| Compound | Case | Functional | Average bond length of Hf in the domain interior [angstrom] | d_mean(Hf) at the domain wall [angstrom] | d_mean(Hf) at the domain-wall-motion transition state [angstrom] |
|---|---|---|---|---|---|
| the 180° domain wall on (100) in polar orthorhombic (Pca21) HfO2 | with the tetragonal pattern kept and the polar layers shifted by half a cell, at -2% biaxial strain across the polar axis | r2SCAN+rVV10 | 2.125 | 2.131 | 2.135 |